First-principles data

[optB88-vdW//rev-vdW-DF2] the reaction Ti(CH3)Cl3* → TiCl3* + CH3* on Al-terminated γ-TiAl(110) precovered with 3.7 CH3CH(CH2)CH3 per nm², 1.37 nm² cell (remark: the same calculation in rev-vdW-DF2 missed its lab check on clean surfaces' barriers; the saddle has no imaginary mode on a rigid slab; the layer rearranges into a higher form than its reference, and a lower one may exist; may include a further rebuilding of the surface; any barrier to entering the layer is left out): E_TS relative to the gas-phase reactant = 0.07 eV
[RPBE//rev-vdW-DF2] CH3CH(CH3)OH* → CH3CH(CH3)O* + H* on Rh(111) precovered with 1.3 hfac nm⁻², 1.57 nm² cell, hfac: hexafluoroacetylacetonate (remark: the barrier may be too high, as the path starts above the reactants' lowest state; any barrier to entering the layer is left out): E_TS relative to the gas-phase reactant = 1.05 eV
[r2SCAN+rVV10//rev-vdW-DF2] the reaction Co(tmeda)Cl2* → Co(CH3N(CH3)CH2CHN(CH3)CH3)Cl2* + H* on Si-terminated CoSi2(111) precovered with 6.1 I per nm², 1.49 nm² cell, tmeda: tetramethylethylenediamine (remark: the same calculation in rev-vdW-DF2 missed its lab check on clean surfaces' barriers; the barrier may be too high, as the path starts above the reactants' lowest state; the layer rearranges into a higher form than its reference, and a lower one may exist; the search may have missed a lower arrangement of the layer): E_TS relative to the gas-phase reactant = 2.15 eV
[rev-vdW-DF2] (CH3)2NNH2* → CH3N(CH2)NH2* + H* on Ru(0001) precovered with 2.0 CH2CHCHCH2/nm², lateral cell area: 1.02 nm² (remark: this method missed its lab check on clean surfaces' barriers; any barrier to entering the layer is left out): E_TS relative to the gas-phase reactant = -0.62 eV
[r2SCAN+rVV10//rev-vdW-DF2] reaction MoHCp(CO)3* → MoCp(CO)3* + H* on Mo(110) precovered with 1.7 (Cp) per nm², lateral cell area: 1.75 nm² (remark: the same calculation in rev-vdW-DF2 missed its lab check on clean surfaces' barriers): E_TS relative to the gas-phase reactant = -6.20 eV
[r2SCAN+rVV10//rev-vdW-DF2] the reaction H2* → 2 H* on Si-terminated tetragonal WSi2(112) precovered with 9.6 N per nm², 1.24 nm² cell (remark: the same calculation in rev-vdW-DF2 missed its lab check on clean surfaces' barriers; the layer has a lower arrangement that the search missed; the surface itself rearranges; counts from the reactant's rearranged layer; the top may be too high, as its layer is in a higher form than the reactant's; may include a further rebuilding of the surface): E_TS relative to the gas-phase reactant = 1.10 eV, transition-state destabilization relative to the clean surface, both energies referenced to the gas (positive = less stable) = 0.55 eV
[optB88-vdW//rev-vdW-DF2] splitting of surface-bound Si3H8 into surface-bound SiH3SiHSiH3 and H on the Ni/Si-terminated (111) face of NiSi already carrying 8.6 CO adsorbates per square nanometer, lateral cell area: 1.16 nm² (remark: the same calculation in rev-vdW-DF2 missed its lab check on clean surfaces' barriers; the barrier may be too high, as the path starts above the reactants' lowest state; the surface itself rearranges; the layer rearranges into a higher form than its reference, and a lower one may exist): E_TS relative to the gas-phase reactant = 1.22 eV
[r2SCAN+rVV10//rev-vdW-DF2] reaction SiH2Cl2* → SiH2Cl* + Cl* on Si-terminated NiSi2(111) precovered with 1.7 PF3 per nm², lateral cell area: 1.15 nm² (remark: the same calculation in rev-vdW-DF2 missed its lab check on clean surfaces' barriers; any barrier to entering the layer is left out; only an estimate, as no saddle converged): E_TS relative to the gas-phase reactant = 0.22 eV